DFT results

crystal, method, DOS near EF (about ±0.2 eV) [states/eV per atom], ⟨vF⟩ [10⁵ m/s]
Cu3Au-type HfRh3, PBE, 0.853, 4.412